Task: estimate the hybrid DFT (HSE06) result for Bi1 Co1 In2 La1 (P4/mmm).
Answer: bulk modulus 67 GPa